Simulation summary

At the PBEsol+DMFT level, the cobalt aluminum germanide Co₅Al₄Ge in P4/mmm, #123 (under uniaxial strain of +0.5% in the [001] direction) shows a largest long-lived d-shell local moment in the paramagnetic state of 0.298 Bohr magnetons, a max. d-shell μ_inst of 1.345 Bohr magnetons and a m*/m_band of 1.499.
At the PBEsol+DMFT level, Mn2B in I4/mcm shows a largest long-lived d-shell local moment in the paramagnetic state of 0.329 Bohr magnetons, a max. d-shell μ_inst of 1.976 Bohr magnetons and a m*/m_band of 1.459.
At the PBEsol+DMFT level, NbAu2Ag in P4/mmm shows a largest long-lived d-shell local moment in the paramagnetic state of 0.176 Bohr magnetons, a max. d-shell μ_inst of 1.770 Bohr magnetons and a m*/m_band of 1.099.
According to PBEsol+DMFT, the Lu-Ti-Al compound LuTiAl₆ in P-6m2, #187 has a largest long-lived d-shell local moment in the paramagnetic state of 0.268 Bohr magnetons, a max. d-shell μ_inst of 1.683 Bohr magnetons and a m*/m_band of 1.135.
According to PBEsol+DMFT, PdTe in Cmcm has a largest long-lived d-shell local moment in the paramagnetic state of 0.026 Bohr magnetons, a max. d-shell μ_inst of 0.740 Bohr magnetons and a m*/m_band of 1.028.
At the PBEsol+DMFT level, CoPt3 in Pm-3m (+3% biaxial strain in the (001) plane) shows a largest long-lived d-shell local moment in the paramagnetic state of 1.816 Bohr magnetons and a max. d-shell μ_inst of 1.999 Bohr magnetons.
According to PBEsol+DMFT, Hf2TiTe6 in P-3m1 has a largest long-lived d-shell local moment in the paramagnetic state of 0.044 Bohr magnetons, a max. d-shell μ_inst of 1.451 Bohr magnetons and a m*/m_band of 1.049.
According to PBEsol+DMFT, the titanium silver boride TiAgB in Cmcm, #63 (-2.4% biaxial strain parallel to (100)) has a largest long-lived d-shell local moment in the paramagnetic state of 0.096 Bohr magnetons, a max. d-shell μ_inst of 1.594 Bohr magnetons and a m*/m_band of 1.117.
At the PBEsol+DMFT level, the Co-Pd-Sn compound CoPdSn₄ in P4/mmm, #123 shows a largest long-lived d-shell local moment in the paramagnetic state of 0.157 Bohr magnetons, a max. d-shell μ_inst of 1.365 Bohr magnetons and a m*/m_band of 1.196.
According to PBEsol+DMFT, HfFeIrIn in F-43m has a largest long-lived d-shell local moment in the paramagnetic state of 0.436 Bohr magnetons, a max. d-shell μ_inst of 1.773 Bohr magnetons and a m*/m_band of 1.694.
At the PBEsol+DMFT level, LaRh₂Si₂N in I4/mmm, #139 (+1.5% biaxial strain parallel to (100)) shows a largest long-lived d-shell local moment in the paramagnetic state of 0.000 Bohr magnetons, a max. d-shell μ_inst of 1.160 Bohr magnetons and a m*/m_band of 1.035.
According to PBEsol+DMFT, the Mo-Pt-Ag compound Mo₆PtAg in Pm-3, #200 has a largest long-lived d-shell local moment in the paramagnetic state of 0.116 Bohr magnetons, a max. d-shell μ_inst of 1.776 Bohr magnetons and a m*/m_band of 1.115.